Computed values

GGA-PBE gives Ag5CuGe2 in Pmm2 a computed E_g of 0.00 eV.
r2SCAN+rVV10 predicts that Li₂Zn₂GaSb in Pm, monoclinic (-3.6% biaxial strain in the (001) plane, other dimensions held) has a computed E_g of 0.00 eV.
PBE+D3(BJ) predicts that ordered In₀.₅Al₀.₅Bi in P3m1, trigonal has a computed E_g of 0.00 eV.
HSE06@PBE gives ordered GaSb₀.₅As₀.₅ in P4̄m2, tetragonal a computed E_g of 0.89 eV. Measurements on GaSb0.5As0.5 (alloy, F-43m) find a band gap of 0.81 eV.